K<sub>3</sub>Mo<sub>2</sub>O<sub>7</sub>Br (No. 194) | r²SCAN shifted to the HSE06 gap | direct absorption edge (α = 1 μm⁻¹) 4.47 eV | calculated onset–gap separation (E<sub>onset</sub> − E<sub>gap</sub>) 0.14 eV | direct absorption edge (α = 10 μm⁻¹) 5.37 eV | direct-transition absorption coefficient α(589 nm) 0.00 per μm | maximum theoretical PV efficiency for a 0.5-micrometer-thick absorber (direct absorption only) 0.0 %
La<sub>3</sub>IrPt<sub>2</sub>Sn<sub>3</sub> (No. 189), Mössbauer signal from 193Ir nuclei | r²SCAN | Ir Mössbauer isomer shift with respect to iridium metal -0.10 mm/s